One Cl atom captured by the C monovacancy in Mo₂C (dimolybdenum carbide) (space group Pbcn) (Cl coordinated by 6 Mo) was studied in PBEsol on rescaled r2SCAN geometries (remark: not checked against measurements; the lowest interstitial has a host atom off its site, which may take a high barrier to reach; in the undisturbed crystal it would dissolve less, bind to vacancies more strongly and perhaps move faster), where its binding energy of interstitial Cl to the vacancy (positive if they attract, without zero-point energy) equals 1.61 eV and its binding energy of interstitial Cl to the vacancy (positive if they attract, with zero-point energy from r2SCAN) equals 1.61 eV.